Computed values

With PBE, we obtain for AlGa3Sb4 (space group #215) a mixing enthalpy with respect to F-43m AlSb and F-43m GaSb of 3.261 meV/atom.
Calculations on AlGaSb2 (space group #115) with PBE yield a mixing enthalpy with respect to F-43m AlSb and F-43m GaSb of 3.687 meV/atom.